DFT results

tetragonal Ca5 Ga1 Ge2 (space group I4/mcm), substitutional Si impurity at the Ga site (Si_Ga), 1/4 substitution; DFT-PBEsol (remark: doubtful: the average over energy may be far from the value at the Fermi level itself, and can even change the other way); density of states within about 0.4 eV of the Fermi level 0.601 states/eV per atom
hexagonal B2 Ir3 Pu1 (space group P6/mmm); DFT-PBEsol (remark: doubtful); density of states within about 0.4 eV of the Fermi level 1.014 states/eV per atom; spin polarisation near the Fermi level 78.91 %
orthorhombic Au1 Ga4 Pt3 Sr2 (space group C222), substitutional Al impurity at the Ga site (Al_Ga) (site 1 of 3), 1/12 substitution; DFT-PBEsol; density of states within about 0.4 eV of the Fermi level 0.493 states/eV per atom
cubic C1 V3 Zr3 (space group Fd-3m); vdW-DF2; density of states within about 0.4 eV of the Fermi level 1.252 states/eV per atom
cubic Cu1 La1 Pd1 Y1 (space group F-43m), substitutional Li impurity at the Cu site (Li_Cu), 1/8 substitution; DFT-PBEsol; density of states within about 0.4 eV of the Fermi level 0.792 states/eV per atom
triclinic Cs1 Hg1 (space group P-1), substitutional Au impurity at the Hg site (Au_Hg) (7-fold site), 1/16 substitution; DFT-r2SCAN; density of states within about 0.4 eV of the Fermi level 0.691 states/eV per atom
TaCu3 (space group P4/mmm), neutral Cu vacancy (13-fold site), 32-atom cell; DFT-r2SCAN; density of states within about 0.4 eV of the Fermi level 0.577 states/eV per atom
tetragonal ditantalum silicide (space group I4/mcm), substitutional Au impurity at the Si site (Au_Si), 1/8 substitution; DFT-HSE06; density of states within about 0.4 eV of the Fermi level 0.452 states/eV per atom
orthorhombic Sb1 Se1 Ti1 (space group Immm); DFT-PBEsol; density of states within about 0.4 eV of the Fermi level 0.348 states/eV per atom
tetragonal Al12 Mo2 Nb1 Ti1 (space group I4/mmm); DFT (LDA); density of states within about 0.4 eV of the Fermi level 0.389 states/eV per atom
trigonal As2 Cu2 Hf1 (space group P-3m1); DFT-HSE06; density of states within about 0.4 eV of the Fermi level 0.108 states/eV per atom
rhombohedral Hf3 N8 Ti1 Zr3 (space group R-3m); DFT-r2SCAN (remark: doubtful); density of states within about 0.4 eV of the Fermi level 0.212 states/eV per atom
cubic In1 Li2 Ni1 (space group F-43m), substitutional Zn impurity at the Li site (Zn_Li) (next to 4 Li and 4 Ni), 1/16 substitution; DFT-r2SCAN; density of states within about 0.4 eV of the Fermi level 0.438 states/eV per atom
TiAg3Zn12 (space group P4/mmm); HISS; density of states within about 0.4 eV of the Fermi level 0.237 states/eV per atom
rhombohedral Au1 Bi6 Pd3 Sb2 (space group R-3), substitutional Ag impurity at the Au site (Ag_Au), 1/4 substitution; AM05; density of states within about 0.4 eV of the Fermi level 0.461 states/eV per atom
rhombohedral C3 O1 Sc8 Se4 (space group R-3m), neutral H at an interstitial site (H_i), calculated in a cell of 32 atoms; DFT-HSE06; density of states within about 0.4 eV of the Fermi level 0.255 states/eV per atom
orthorhombic Al1 Ga1 Sc1 Zn1 (space group Pmmm), substitutional Hf impurity at the Sc site (Hf_Sc), 1/8 substitution; DFT-r2SCAN; density of states within about 0.4 eV of the Fermi level 0.284 states/eV per atom
trigonal Fe2 Ga1 O9 Sr3 (space group P-3m1), substitutional vanadium impurity at the Fe site, 1/6 substitution; r2SCAN+rVV10; density of states within about 0.4 eV of the Fermi level 0.104 states/eV per atom; spin polarisation near the Fermi level 68.08 %; net spin moment of the cell 18 μB; largest spin moment on one atom 3.229 μB
orthorhombic Ga1 Y9 Zn2 (space group Cmmm); AM05; density of states within about 0.4 eV of the Fermi level 1.275 states/eV per atom
Cu3Zn (space group C2/m), neutral Cu vacancy (site 1 of 3), 32-atom cell; DFT-r2SCAN; density of states within about 0.4 eV of the Fermi level 0.258 states/eV per atom
orthorhombic Ni5 Si1 (space group Cmmm), neutral N at an interstitial site (N_i), calculated in a cell of 36 atoms; DFT-r2SCAN; density of states within about 0.4 eV of the Fermi level 0.824 states/eV per atom; spin polarisation near the Fermi level -32.95 %; largest spin moment on one atom 0.371 μB
orthorhombic Al1 Cu5 Ni2 (space group Pbam); SOGGA; density of states within about 0.4 eV of the Fermi level 0.346 states/eV per atom
rhombohedral Br6 K1 Re1 (space group R-3); DFT-r2SCAN; density of states within about 0.4 eV of the Fermi level 0.463 states/eV per atom; spin polarisation near the Fermi level 86.61 %; largest spin moment on one atom 1.793 μB
monoclinic S8 Sn1 V1 W2 (space group Cm); rVV10; density of states within about 0.4 eV of the Fermi level 0.470 states/eV per atom
Mg5PdAl (space group P4/mmm), neutral Pd-on-Al antisite, 56-atom cell; HSEsol; density of states within about 0.4 eV of the Fermi level 0.303 states/eV per atom
tetragonal Ru1 Sc2 Zn4 (space group P4/nmm), substitutional Cd impurity at the Zn site (Cd_Zn), 1/16 substitution; DFT-PBEsol; density of states within about 0.4 eV of the Fermi level 0.292 states/eV per atom
tetragonal iridium oxide (space group P42/mnm); DFT-HSE06; density of states within about 0.4 eV of the Fermi level 0.377 states/eV per atom
orthorhombic Ir1 O8 V2 W1 (space group Imm2); DFT-PBEsol; density of states within about 0.4 eV of the Fermi level 0.356 states/eV per atom; spin polarisation near the Fermi level 55.03 %; shear modulus (Hill average) 98.85 GPa; Young's modulus (Hill average) 260.5 GPa; largest spin moment on one atom 0.943 μB; Poisson's ratio (Hill average) 0.318
tetragonal Mg1 Sn1 Ti2 (space group P4/mmm), substitutional Pb impurity at the Mg site (Pb_Mg), 1/8 substitution; DFT-r2SCAN; density of states within about 0.4 eV of the Fermi level 0.870 states/eV per atom
monoclinic As5 Sc6 Se1 (space group C2/m); AM05; density of states within about 0.4 eV of the Fermi level 0.208 states/eV per atom
tetragonal Mg1 Ti1 Zn1 (space group P4/nmm); DFT-HSE06; density of states within about 0.4 eV of the Fermi level 0.516 states/eV per atom
trigonal O4 V2 Zn1 (space group P3m1), neutral O interstitial (O_i), calculated in a cell of 42 atoms; WC; density of states within about 0.4 eV of the Fermi level 0.514 states/eV per atom; spin polarisation near the Fermi level 80.25 %; net spin moment of the cell 19.91 μB; largest spin moment on one atom 1.795 μB